formula  case  theory  remark  trap energy E_T − E_V for the +2/+1 transition, with respect to the a-HfO2 valence band [eV]
oxygen-vacancy–hydrogen complex near the interface of an amorphous HfO2 film on amorphous Al2O3  0.9 Å into the amorphous Al2O3 from interface 1  HISS  one site in one model; a metastable level in HSE06; the passivant doesn't stay bonded at the defect; includes a wider rearrangement of the stack; its depth differs with its charge; the same calculation in HSE06 missed its lab check  1.62